compound  symmetry  case  method  remark  result
Ca₆VO₈  Fm3̄m  -  PBEsol+DMFT  -  largest screened d-shell local moment in the paramagnetic phase 0.995 Bohr magnetons; largest instantaneous d-shell magnetic moment 1.523 Bohr magnetons
CuMnFe₄O₈  F4̄3m  point defect Cu_Fe×, 28-atom supercell, referenced to the pure elements  r²SCAN+rVV10  doubtful: it includes the strain energy of another functional's geometry  defect formation enthalpy ΔHf 2.02 eV